DFT results

the gas-phase ion-pair formation e⁻ + TiH(NHMe)3 → Ti(NHMe)3⁺ + H⁻ + e⁻ was studied in ωB97M-V//ωB97X-D3(BJ) (remark: not checked against measurements), where its thermochemical threshold energy at 0 K equals 7.85 eV.
Within ωB97M-V//ωB97X-D3(BJ), the gas-phase dissociative electron attachment e⁻ + OsF6 → OsF5⁻ + F (remark: not checked against measurements) is found to have a thermochemical threshold energy at 0 K of -0.89 eV.
Within B2GP-PLYP-D3(BJ)//ωB97X-D3(BJ), electron-impact ion-pair formation from gas-phase RuO$_{3}$F$_{2}$ giving RuO$_{2}$F$_{2}$⁺ and O⁻ (remark: not checked against measurements; spin-contaminated) is found to have a thermochemical threshold energy at 0 K of 10.70 eV.
Within PBE0-D3(BJ)//ωB97X-D3(BJ), the gas-phase dissociative electron attachment e⁻ + SnCl4(PMe3) → SnCl3(PMe3)⁻ + Cl (remark: not checked against measurements) is found to have a thermochemical threshold energy at 0 K of 0.12 eV.
the gas-phase dissociative ionization e⁻ + Hf(NMe2)3(NEtMe) → Hf(NMe2)2(NEtMe) + NMe2⁺ + 2 e⁻ was studied in r2SCAN-D4//ωB97X-D3(BJ) (remark: not checked against measurements; a ground state's spin is unsure; the ion is taken intact, though it has a lower isomer), where its thermochemical threshold energy at 0 K equals 12.48 eV.
the gas-phase ion-pair formation e⁻ + ZrF2(OH)2 → ZrF(OH)2⁺ + F⁻ + e⁻ was studied in r2SCAN-D4//ωB97X-D3(BJ) (remark: not checked against measurements), where its thermochemical threshold energy at 0 K equals 10.18 eV.
the gas-phase dissociative ionization e⁻ + AlMe2F → AlMeF + CH3⁺ + 2 e⁻ was studied in r2SCAN-D4//ωB97X-D3(BJ) (remark: not checked against measurements), where its thermochemical threshold energy at 0 K equals 13.43 eV.
the gas-phase ion-pair formation e⁻ + BHMe → BH⁻ + CH3⁺ + e⁻ was studied in CCSD(T)//ωB97X-D3(BJ) (remark: not checked against measurements), where its thermochemical threshold energy at 0 K equals 13.13 eV.
Within r2SCAN-D4//ωB97X-D3(BJ), the gas-phase ion-pair formation e⁻ + PtF5 → PtF4⁺ + F⁻ + e⁻ (remark: not checked against measurements) is found to have a thermochemical threshold energy at 0 K of 10.33 eV.
dissociative electron capture by gaseous SbOBr$_{3}$ to give SbBr$_{3}$ + O⁻ was studied in PBE0-D3(BJ)//ωB97X-D3(BJ) (remark: not checked against measurements), where its thermochemical threshold energy at 0 K equals 0.89 eV.
the gas-phase ion-pair formation e⁻ + Me2SO → CH3S(O)CH2⁺ (rearranged) + H⁻ + e⁻ (parent molecule: dimethyl sulfoxide) was studied in B2GP-PLYP-D3(BJ)//ωB97X-D3(BJ) (remark: not checked against measurements), where its thermochemical threshold energy at 0 K equals 10.95 eV.
Within B2GP-PLYP-D3(BJ)//ωB97X-D3(BJ), the gas-phase dissociative ionization e⁻ + C2F5CH2OH → C2F5 + CH2OH⁺ + 2 e⁻ (parent molecule: 2,2,3,3,3-pentafluoro-1-propanol) (remark: this method's mean absolute error is over its lab check's limit) is found to have a thermochemical threshold energy at 0 K of 11.34 eV.
Within PBE0-D3(BJ)//ωB97X-D3(BJ), the reaction WF$_{3}$(OH)(g) + e⁻ → WF$_{2}$(OH)⁻(g) + F(g) (remark: not checked against measurements) is found to have a thermochemical threshold energy at 0 K of 4.32 eV.
Within B2GP-PLYP-D3(BJ)//ωB97X-D3(BJ), the gas-phase ion-pair formation e⁻ + InMe3(NH3) → InMe3⁻ + NH3⁺ + e⁻ (remark: not checked against measurements) is found to have a thermochemical threshold energy at 0 K of 10.48 eV.
the appearance of F⁺ from gaseous CF$_{3}$COOH under electron impact (co-products: CF$_{2}$C(O)OH + 2 e⁻) (parent molecule: trifluoroacetic acid) was studied in B2GP-PLYP-D3(BJ)//ωB97X-D3(BJ) (remark: this method's mean absolute error is over its lab check's limit), where its thermochemical threshold energy at 0 K equals 22.33 eV.
the gas-phase dissociative electron attachment e⁻ + CH3C≡CH → CH2C≡CH + H⁻ (parent molecule: propyne) was studied in r2SCAN-D4//ωB97X-D3(BJ) (remark: not checked against measurements), where its thermochemical threshold energy at 0 K equals 2.87 eV.
Within B2GP-PLYP-D3(BJ)//ωB97X-D3(BJ), the gas-phase dissociative ionization e⁻ + CF3CF2CHF2 → CHF2CF2⁺ + CF3 + 2 e⁻ (parent molecule: 1,1,1,2,2,3,3-heptafluoropropane) (remark: this method's mean absolute error is over its lab check's limit) is found to have a thermochemical threshold energy at 0 K of 12.78 eV.
Within r2SCAN-D4//ωB97X-D3(BJ), the gas-phase dissociative electron attachment e⁻ + PtCl → Pt + Cl⁻ (remark: not checked against measurements; a ground state's spin is unsure) is found to have a thermochemical threshold energy at 0 K of -0.17 eV.
the gas-phase ion-pair formation e⁻ + SiCl2(NHMe2) → SiCl2⁻ + HNMe2⁺ + e⁻ was studied in ωB97M-V//ωB97X-D3(BJ) (remark: not checked against measurements), where its thermochemical threshold energy at 0 K equals 8.29 eV.
Within CCSD(T)//ωB97X-D3(BJ), dissociative electron capture by gaseous GeFI to give GeI + F⁻ (remark: not checked against measurements) is found to have a thermochemical threshold energy at 0 K of 1.92 eV.
Within r2SCAN-D4//ωB97X-D3(BJ), the gas-phase ion-pair formation e⁻ + ZrCl3(OiPr) → ZrCl3⁻ + OiPr⁺ (rearranged) + e⁻ (remark: not checked against measurements; a ground state's spin is unsure) is found to have a thermochemical threshold energy at 0 K of 9.35 eV.
Within CCSD(T)//ωB97X-D3(BJ), the appearance of O⁺ from gaseous CrOCl$_{3}$ under electron impact (co-products: CrCl$_{3}$ + 2 e⁻) (remark: not checked against measurements; some of this molecule's thresholds have a large triples correction) is found to have a thermochemical threshold energy at 0 K of 17.93 eV.
the gas-phase dissociative electron attachment e⁻ + RhF4 → RhF3⁻ + F was studied in CCSD(T)//ωB97X-D3(BJ) (remark: not checked against measurements; a large triples correction; a ground state's spin is unsure), where its thermochemical threshold energy at 0 K equals -0.90 eV.
Within PBE0-D3(BJ)//ωB97X-D3(BJ), the gas-phase ion-pair formation e⁻ + WOCl4(OMe2) → WOCl4⁻ + Me2O⁺ + e⁻ (remark: not checked against measurements) is found to have a thermochemical threshold energy at 0 K of 6.67 eV.